Crystal	Space group	System	Functional	Remark	Net spin on the atom (in its Voronoi cell) [electrons]	Net p spin on the atom (in its PAW sphere) [electrons]	Net d spin on the atom (in its PAW sphere) [electrons]
HfZrO4	Pc	Ti on Hf's site next to Y on Zr's site, polar orthorhombic phase, Hf and Zr in alternate (001) planes, charge 0, spin 1/2, about C1 symmetry, nucleus: Hf with 7 O at 2.09 to 2.25 Å, 2.11 Å from the atom with the most spin	HSE06	a lower, rearranged state exists	-0.005	-0.001	-0.005